Computed values

Within PW91, a (100)-oriented surface of Ga3As2Sb in C2 (thickness t = 6.2 Å) is found to have an ionization energy of 4.86 eV. Within DFT (PBEsol), Ti2Al3Si in Pm is found to have a density of states within about 0.4 eV of the Fermi level of 0.604 states/eV per atom and an energy of mixing from TiSi2 and TiAl2 in the Cmcm structure of 21.53 meV/atom.